At the CHGNet 0.3.0 (machine-learned potential) level, SnAlFe14 (Cmmm) shows a volume of 12.2 Å³/atom.

At the DFT-r2SCAN level, CaLaGaGe (Amm2) shows a volume of 26.5 Å³/atom.

At the PET-OMAD-S (machine-learned potential) level, Zn5Au2Y (Immm) (under biaxial strain of +0.75% in the (001) plane) shows a volume of 17.4 Å³/atom.

At the DFT-PBEsol level, AlFe3Ta2 (P4/mmm) shows a volume of 13.2 Å³/atom.